Calculated properties

LAK on r²SCAN geometries run on amorphous GaZnO_x (Ga/Zn = 2/1), O atom (bonded to 3 Ga; 3.23 Å from the defect) at an O vacancy (charge 0; the missing O was bonded to 2 Ga and 1 Zn; nearest metals Ga at 1.5 Å, Ga at 1.6 Å, Zn at 3.3 Å, Ga at 3.3 Å and Ga at 3.5 Å) (remark: such values missed their lab check; a learned potential made the glass; the sign means little, as η is near 1) finished: NQCC C_Q for ¹⁷O = -4.39 MHz
LAK on r²SCAN geometries run on amorphous 3:2:1 indium-gallium-zinc oxide, O atom (bonded to 1 In and 2 Ga; 2.69 Å from the defect) at an O vacancy holding one H (charge +1; as H on metal; the missing O was bonded to 2 In and 2 Ga; nearest metals Ga at 1.8 Å, Ga at 2.1 Å, In at 2.5 Å, In at 2.6 Å and In at 3.6 Å) (remark: such values missed their lab check; a learned potential made the glass) finished: NQCC C_Q for ¹⁷O = 3.96 MHz
DFT (r2SCAN) run on amorphous 4:1:1 indium-gallium-zinc oxide, O atom (bonded to 2 In and 1 Ga; 3.93 Å from the defect) at interstitial H (charge -1; as a hydroxyl; nearest metals Ga at 2.5 Å, Ga at 2.5 Å, In at 2.6 Å, In at 2.7 Å and In at 2.8 Å) (remark: such values missed their lab check; a learned potential made the glass; the structure isn't a minimum in HSE06; metals trap two of the electrons, and in HSE06 such forms are almost never as stable as charge +1) finished: NQCC C_Q for ¹⁷O = 4.30 MHz, quadrupolar asymmetry = 0.23
DFT (r2SCAN) run on amorphous InGaO_x (In/Ga = 1/5), O atom (bonded to 2 In and 1 Ga; 3.29 Å from the defect) at interstitial H (charge +1; as a hydroxyl; nearest metals Ga at 2.3 Å, In at 2.4 Å, Ga at 2.5 Å, In at 2.7 Å and Ga at 2.8 Å) (remark: such values missed their lab check; a learned potential made the glass) finished: NQCC C_Q for ¹⁷O = 4.77 MHz, quadrupolar asymmetry = 0.28
DFT (r2SCAN) run on amorphous InGaO_x (In/Ga = 1/1), O atom (bonded to 1 In and 2 Ga; 3.66 Å from the defect) at an O vacancy with one H 2.4 Å away (charge -1; as H on metal; the missing O was bonded to 1 In and 2 Ga; the metals nearest to the vacant site are Ga at 1.3 Å, In at 1.9 Å, Ga at 2.2 Å, Ga at 3.6 Å and In at 3.6 Å) (remark: such values missed their lab check; a learned potential made the glass; metals trap two of the electrons, and in HSE06 such forms are almost never as stable as charge +1) finished: NQCC C_Q for ¹⁷O = 4.46 MHz, quadrupolar asymmetry = 0.55
HSE06 on r²SCAN geometries run on amorphous 1:1:2 indium-gallium-zinc oxide, O atom (bonded to 2 Ga and 1 Zn; 3.19 Å from the defect) at an O vacancy (charge +2; the missing O was bonded to 4 Zn; nearest metals Zn at 2.2 Å, Zn at 2.5 Å, Zn at 2.6 Å, Ga at 3.3 Å and Ga at 3.6 Å) (remark: such values missed their lab check; a learned potential made the glass) finished: NQCC C_Q for ¹⁷O = 6.32 MHz
HSE06 on r²SCAN geometries run on amorphous Ga2O3 (a-Ga2O3), O atom (bonded to 3 Ga; 3.42 Å from the defect) at an O vacancy with one H 2.3 Å away (charge -1; as H on metal; the missing O was bonded to 3 Ga; the metals nearest to the vacant site are Ga at 1.0 Å, Ga at 1.7 Å, Ga at 3.0 Å, Ga at 3.5 Å and Ga at 3.6 Å) (remark: such values missed their lab check; a learned potential made the glass; metals trap two of the electrons; includes a lasting rearrangement of the glass) finished: NQCC C_Q for ¹⁷O = 6.34 MHz
LAK on r²SCAN geometries run on amorphous InGaO_x (In/Ga = 3/1), O atom (bonded to 2 In and 1 Ga; 4.00 Å from the defect) at an O vacancy (charge +2; the missing O was bonded to 2 In and 1 Ga; nearest metals In at 2.3 Å, Ga at 2.3 Å, In at 2.4 Å, Ga at 3.2 Å and In at 3.4 Å) (remark: such values missed their lab check; a learned potential made the glass; includes a lasting rearrangement of the glass) finished: NQCC C_Q for ¹⁷O = 4.91 MHz
HSE06 on r²SCAN geometries run on amorphous InZnO_x (In/Zn = 1/2), O atom (bonded to 2 In and 2 Zn; to 2 In and 3 Zn without the defect; 3.30 Å from the defect) at an O vacancy (charge 0; the missing O was bonded to 1 In and 3 Zn; nearest metals Zn at 1.7 Å, In at 2.4 Å, Zn at 2.4 Å, Zn at 2.7 Å and Zn at 3.0 Å) (remark: such values missed their lab check; a learned potential made the glass) finished: NQCC C_Q for ¹⁷O = 1.94 MHz
HSE06 on r²SCAN geometries run on amorphous Ga-Zn oxide (Ga:Zn = 5:1), O atom (bonded to 2 Ga and 1 Zn; 3.04 Å from the defect) at interstitial H (charge -1; as a hydroxyl; nearest metals Zn at 2.3 Å, Ga at 2.3 Å, Ga at 2.4 Å, Ga at 2.7 Å and Ga at 3.0 Å) (remark: such values missed their lab check; a learned potential made the glass; metals trap two of the electrons; includes a lasting rearrangement of the glass) finished: NQCC C_Q for ¹⁷O = 5.66 MHz
LAK on r²SCAN geometries run on amorphous In-Ga-Zn oxide (In:Ga:Zn = 3:1:1), O atom (bonded to 2 In and 2 Ga; 3.98 Å from the defect) at interstitial H (charge -1; as H on metal; nearest metals In at 1.9 Å, In at 2.0 Å, Zn at 2.7 Å, Ga at 2.9 Å and In at 3.4 Å) (remark: such values missed their lab check; a learned potential made the glass; usually not the lowest form at this charge) finished: NQCC C_Q for ¹⁷O = 2.31 MHz
LAK on r²SCAN geometries run on amorphous GaZnO_x (Ga/Zn = 1/2), O atom (bonded to 1 Ga and 3 Zn; 3.39 Å from the defect) at an O vacancy with one H 2.8 Å away (charge -1; as H on metal; the missing O was bonded to 3 Ga; the metals nearest to the vacant site are Ga at 1.5 Å, Ga at 1.6 Å, Ga at 2.5 Å, Zn at 3.3 Å and Zn at 3.7 Å) (remark: such values missed their lab check; a learned potential made the glass; metals trap two of the electrons, and in HSE06 such forms are almost never as stable as charge +1) finished: NQCC C_Q for ¹⁷O = 3.34 MHz
HSE06 on r²SCAN geometries run on amorphous GaZnO_x (Ga/Zn = 1/1), O atom (bonded to 1 Ga and 2 Zn; 3.03 Å from the defect) at an O vacancy (charge +2; the missing O was bonded to 2 Ga and 1 Zn; nearest metals Ga at 2.0 Å, Ga at 2.1 Å, Zn at 2.5 Å, Ga at 3.3 Å and Ga at 3.4 Å) (remark: such values missed their lab check; a learned potential made the glass; the sign means little, as η is near 1) finished: NQCC C_Q for ¹⁷O = 4.39 MHz
LAK on r²SCAN geometries run on amorphous GaZnO_x (Ga/Zn = 1/5), O atom (bonded to 2 Ga and 1 Zn; 3.01 Å from the defect) at interstitial H (charge -1; as H on metal; nearest metals Zn at 1.6 Å, Ga at 1.7 Å, Ga at 3.1 Å, Zn at 3.2 Å and Zn at 3.4 Å) (remark: such values missed their lab check; a learned potential made the glass; usually not the lowest form at this charge) finished: NQCC C_Q for ¹⁷O = 5.41 MHz
HSE06 on r²SCAN geometries run on amorphous In-Ga-Zn oxide (In:Ga:Zn = 1:4:1), O atom (bonded to 2 Ga and 1 Zn at 1.85 to 1.99 Å), defect-free, quenched sample 8 (remark: such values missed their lab check; a learned potential made the glass) finished: NQCC C_Q for ¹⁷O = 5.77 MHz
LAK on r²SCAN geometries run on amorphous 10:1:1 indium-gallium-zinc oxide, O atom (bonded to 3 In; 3.00 Å from the defect) at interstitial H (charge -1; as a hydroxyl; nearest metals In at 2.7 Å, In at 2.8 Å, Zn at 2.9 Å, In at 3.2 Å and In at 3.3 Å) (remark: such values missed their lab check; a learned potential made the glass; it may ionize in a larger cell; metals trap two of the electrons, and in HSE06 such forms are almost never as stable as charge +1) finished: NQCC C_Q for ¹⁷O = 3.70 MHz